| formula | space group | system | theory | result |
|---|---|---|---|---|
| SnGeO4 | Cmmm | temperature: 300 | Boltzmann equation in PET-MAD, on a structure that the potential relaxed and DFT didn't | mean LTC at 300 K (phonon Boltzmann equation, machine-learned force field) 32.12 W m-1 K-1; largest eigenvalue of the κ_l tensor at 300 K (MLIP + BTE) 38.08 W m-1 K-1; Boltzmann-transport lattice thermal conductivity κ_l along the poorest-conducting direction at 300 K from a machine-learned force field 24.80 W m-1 K-1; ratio of maximum to minimum directional lattice thermal conductivity at 300 K from the Boltzmann transport equation with a machine learning interatomic potential 1.54; MLIP-BTE average κ_lat at 300 K with no isotope scattering 33.45 W m-1 K-1; mean relative phonon linewidth at 300 K (BTE, machine-learning potential) 1.06 % |
| YInTe2 | R-3m | - | r2SCAN+rVV10 | theoretical band gap 0.00 eV |
| C7H10BN3 | Cc | - | r2SCAN+D4 | ρ_calc 1.20 g/cm^3 |
| MgMnV(BO3)2 | Pnn2, No. 34 | - | HSE06 | theoretical lowest direct bandgap 3.49 eV |